1. Ru2Al3 [I4/mmm], Cu migration by the vacancy mechanism, on Ru's site, paired with a vacancy of Ru: PBEsol on r2SCAN geometries (remark: the same calculation in r2SCAN missed its lab check; an upper bound) activation energy of diffusion at a fixed vacancy concentration 2.98 eV
2. BN [F-43m], Sr on B's site: DFT-r2SCAN (remark: the spin is unsure) unpaired electron count at charge 0 1, unpaired electron count at charge -1 0.0
3. monoclinic HfO2 [P21/c], barium–tantalum complex (Ba_{Hf}–Ta_{Hf}), total spin moment of 1 μB in the +2 charge state and 0 μB in the +1 charge state: HISS (remark: such barriers missed their lab check, and real ones can be far lower) classical activation energy for electron capture at charge +2, from the CC diagram 2.35 eV
4. HfC [Fm-3m], in tension along [110], other stresses relaxed: DFT-r2SCAN (remark: this method missed its lab check; in r2SCAN an instability sets in before the peak) ideal tensile strength σ_ideal at the first Cauchy stress maximum 60.2 GPa, ideal strength to Young's modulus ratio 0.131
5. gaseous Rh(MeCp)(cod), name: (1,5-cyclooctadiene)(methylcyclopentadienyl)rhodium: G0W0@ωB97X-D3(BJ)//ωB97X-D3(BJ) (remark: not checked against measurements) binding energy of occupied level 13 counted down from the HOMO, degenerate levels counted once 12.8 eV, binding energy of occupied level 14 counted down from the HOMO, degenerate levels counted once 13.3 eV, binding energy of occupied level 15 counted down from the HOMO, degenerate levels counted once 13.7 eV, binding energy of occupied level 16 counted down from the HOMO, degenerate levels counted once 14.3 eV, binding energy of occupied level 17 counted down from the HOMO, degenerate levels counted once 14.5 eV, binding energy of occupied level 18 counted down from the HOMO, degenerate levels counted once 15.1 eV
6. amorphous InGaZnO_x (In/Ga/Zn molar ratio 2/1/3), H on metal at interstitial H (charge -1): HSE06 on r2SCAN geometries (remark: such values missed their lab check, which had only other elements; a learned potential made the glass; some sites aren't minima in HSE06; some sites include a lasting rearrangement of the glass; most sites probably have a lower form) size of the quadrupole coupling C_Q of ²H, mean over the 3 sites where it's bonded to 1 In and 1 Ga 0.068 MHz, size of the quadrupole coupling C_Q of ²H, mean over the 5 sites where it's bonded to 1 In and 1 Zn 0.070 MHz, ⟨abs(C_Q)⟩ of ²H over 7 sites bonded to 2 Zn 0.063 MHz, ⟨abs(C_Q)⟩ of ²H over 3 sites bonded to 3 Zn 0.063 MHz
7. zinc-blende GaP [F-43m], vacancy–hydrogen complex (Va_{P}–H_{i}), charge -1, spin 1/2, about Cs symmetry, nucleus: Ga with 4 P at 2.35 to 2.37 Å, 3.97 Å from the atom with the most spin: DFT-HSE06 (remark: the isotropic part lacks core polarization) ⁶⁹Ga principal hyperfine coupling constant (smallest in magnitude) 131 MHz, ⁶⁹Ga principal hyperfine coupling constant (second largest in magnitude) 133 MHz, largest-magnitude principal value of the ⁶⁹Ga hyperfine tensor 153 MHz
8. amorphous In-Ga-Zn oxide (In:Ga:Zn = 1:4:1), O atom (bonded to 1 In and 2 Ga; 3.40 Å from the defect) at an O vacancy (charge +2; the missing O was bonded to 2 Ga and 1 Zn; nearest metals Ga at 1.6 Å, Ga at 2.4 Å, Zn at 2.7 Å, Ga at 3.0 Å and Ga at 3.5 Å): DFT-r2SCAN (remark: not checked against measurements; a learned potential made the glass; includes a lasting rearrangement of the glass; without the cell's charged background, about 0.2 eV higher per unit of positive charge; with the core hole its sign may differ) initial-state contribution to the O 1s binding energy shift from the average over O atoms in the defect-free film 0.42 eV, O 1s BE shift (initial state only, same atom, defective minus pristine) 0.11 eV
9. EtSH adsorbed on Pt(111), with a quarter layer of O in fcc hollows (2×2), molecularly adsorbed at 0.94 per nm²: vdW-DF2 (remark: not checked against measurements) adsorption energy (negative if bound) -1.02 eV
10. hexagonal La2O3 [P-3m1], aluminum–vacancy complex (Al_{La}–Va_{O}), charge 0, at a 4-fold site of O, C1 but nearly Cs symmetry, local vibrational mode: the 2nd highest of 2: RPBE at r2SCAN's lattice (remark: its lab check passed, but had no case like this; may lie within the host's longitudinal optical band) harmonic vibrational frequency 548 cm⁻¹
11. gaseous Zr(iPr)Cl3, name: trichloro(isopropyl)zirconium: binary-encounter-Bethe (BEB) theory on G0W0 levels//ωB97X-D3(BJ) (remark: not checked against measurements) ⟨σ_ion v⟩ for Maxwellian electrons at kT_e = 2 eV 4.6e-16 m³/s, ⟨σ_ion v⟩ for Maxwellian electrons at kT_e = 3 eV 4.3e-15 m³/s, ⟨σ_ion v⟩ for Maxwellian electrons at kT_e = 5 eV 3.1e-14 m³/s, ⟨σ_ion v⟩ for Maxwellian electrons at kT_e = 10 eV 1.6e-13 m³/s
12. Br⁻ formation from gaseous TaClBr4 by electron-induced ion-pair dissociation, leaving TaClBr3⁺: CCSD(T)//ωB97X-D3(BJ) (remark: not checked against measurements) 0 K thermochemical threshold energy 6.50 eV
13. amorphous Si3N4 surface with 4.3 NH2 and 4.3 NH groups per nm², C atom (in C11H20O2; bonded to H and 2 C) of reacted 2,2,6,6-tetramethyl-3,5-heptanedione (enol) (inserted into a surface Si-N bond), surface coverage 0.43 nm⁻²: HSE06 ΔSCF on r2SCAN+rVV10 geometries (remark: its lab check passed, but had no case like this; one small patch, and a learned potential made the glass; the surface is metastable, as it has a lower form; other products may be lower) C 1s binding energy (referenced to the vacuum level of the adsorbate-free surface, calibrated to one measured line) 288.03 eV
14. single titanium atom on the (211) face of molybdenum: r2SCAN+rVV10 (remark: the slab's magnetism may be an artefact) d_min(adatom–Mo) at the saddle point of the lowest-energy hopping path 2.42 angstrom, transition-state height above the clean surface's topmost atom, for the lowest-barrier hop 1.16 angstrom, Bader charge at the saddle point of the lowest-barrier hop 0.83 e, absolute Hirshfeld spin moment of the adatom at the saddle point of the easiest hop 0.67 μB
15. amorphous indium gallium oxide with an atomic In:Ga ratio of 1:5, Ga atom (neighbours O at 1.86, 1.91, 1.93 and 1.98 Å; H at 1.80 Å; nearest metal Ga at 2.74 Å; 1.8 Å from the defect) at an O vacancy holding two H (charge +2; as one H on metal and a hydroxyl; the missing O was bonded to 1 In and 2 Ga; nearest metals Ga at 1.8 Å, Ga at 1.9 Å, In at 2.3 Å, Ga at 3.1 Å and Ga at 3.3 Å): r2SCAN ΔSCF (remark: not checked against measurements; a learned potential made the glass; without the cell's charged background, about 0.2 eV higher per unit of positive charge) Ga 2p core-level shift (CLS) from the mean Ga binding energy in the pristine film 0.34 eV
16. zinc blende ZnO with Y on 4.17% of the cation sites and compensating vacancies on 2.08% of the cation sites, stress-free, one quasi-random Zn45Y2O48 cell: r2SCAN+rVV10 (remark: the same calculation in HSE06 missed its lab check) computed bandgap (counting any defect levels) 1.29 eV
17. low-density a-InGaZnO4 (ρ = 4.75 g/cm³), Zn atom (neighbours O at 1.94, 1.99, 2.00 and 2.02 Å; nearest metal Zn at 2.83 Å; 3.67 Å from the defect) at an O vacancy (charge +1; the missing O was bonded to 2 In and 1 Zn; nearest metals In at 2.1 Å, Zn at 2.4 Å, Zn at 2.8 Å, Zn at 3.7 Å and Ga at 4.0 Å): DFT-r2SCAN (remark: not checked against measurements; a learned potential made the glass; the isotropic part lacks core polarization; this form is never the stable one in HSE06) A_iso(⁶⁷Zn) 12.6 MHz, smallest-magnitude ⁶⁷Zn A-tensor principal component 11.9 MHz, intermediate-magnitude ⁶⁷Zn A-tensor principal component 12.1 MHz, principal value of A(⁶⁷Zn) with the largest magnitude 13.7 MHz
18. dissociation of adsorbed Ni(CH2CHCH2)2 into Ni(CH2CHCH2)(CH2CHCH)* and H* on Ni-terminated δ-Ni2Si(100) (lattice parameters b < a < c) bearing 4.8 I atoms per nm², A = 1.05 nm²: RPBE//rev-vdW-DF2 (remark: close to its periodic image, so may depend on the cell's size; the reactant is unbound in this method, so this means little) forward barrier Ea,fwd, referenced to the adsorbed reactant 1.17 eV
19. low-cristobalite SiO2(101) carrying 4.9 single (Q³) SiOH groups per 100 Å², reaction O-Zr(C5H5)(NMe2)2* + NH3 → O-Zr(NH2)(NMe2)2* + CpH (co-reactant's ligand exchange; following O-H* + ZrCp(NMe2)3 → O-Zr(C5H5)(NMe2)2* + HNMe2; the grafted Zr is bonded to one O of the surface), simulation cell of area 1.63 nm²: HSE06-D3(BJ)//r2SCAN+rVV10 (remark: r2SCAN+rVV10 missed its lab check on barriers; a barrierless path may exist; a higher saddle may lie on the way) forward barrier from the adsorbed state 1.67 eV, saddle-point energy relative to the reactant asymptote 1.00 eV, back-reaction barrier from the surface-bound products 0.43 eV, overall ΔE‡ including the desorption step (greatest rise from any state to any that follows it) 1.81 eV
20. zinc-blende GaAs [F-43m], tantalum at an interstitial site (Ta_{i}), net charge: +2, number of unpaired electrons: 3: DFT-HSE06 onsite force constant Φii of the tantalum atom along any direction 9.3 eV/Å²
21. diamond-cubic Ge [Fd-3m], carbon–nitrogen complex (C_{Ge}–N_{Ge}), at the measured lattice, charge -3, C1 symmetry, local vibrational mode: the highest of 5, mainly a stretch of C-N: RPBE ω_harm (64-site cell, 1 k-point) 1621 cm⁻¹
22. amorphous InGaZnO_x (In/Ga/Zn molar ratio 2/3/1), O atom (of a hydroxyl; neighbours In at 2.22 Å (which has 6 O), In at 2.23 Å (6 O), In at 2.27 Å (6 O); H at 0.989 Å; 0.99 Å from the defect) at interstitial H (charge -1; as a hydroxyl; nearest metals In at 2.6 Å, In at 2.7 Å, In at 2.7 Å, In at 2.8 Å and In at 2.9 Å): HSE06 ΔSCF on r2SCAN geometries (remark: a learned potential made the glass; it may ionize in a larger cell; metals trap two of the electrons, and in HSE06 such forms are almost never as stable as charge +1; includes a lasting rearrangement of the glass; without the cell's charged background, about 0.2 eV higher per unit of positive charge) O 1s core-level shift (CLS) from the mean O binding energy in the pristine film 0.60 eV
23. O3/m-WO3(001) (clean surface), molecularly adsorbed at 0.92 per nm²: r2SCAN+rVV10 surface deformation energy 0.08 eV, deformation energy of the adsorbate 0.03 eV, interaction energy of adsorbate and substrate frozen in their adsorbed geometries -0.80 eV, change in nonlocal dispersion energy on adsorption -0.23 eV, change in zero-point vibrational energy on adsorption 0.05 eV, top harmonic vibrational wavenumber of the adsorbate 1282 cm⁻¹
24. solid Fe(C15H19)2 (C15H19 has SMILES CC(C)c1c[c-](C(C)C)c2ccccc12), molecular crystal, space group P21/c, 4 formula units per primitive cell: r2SCAN+rVV10//rev-vdW-DF2 (remark: the same calculation in rev-vdW-DF2 missed its lab check on differences between like compounds) E_sub (no ZPE or thermal corrections) 152.8 kJ mol⁻¹, enthalpy of sublimation at 298 K, estimated as the static sublimation energy minus 2RT 147.9 kJ mol⁻¹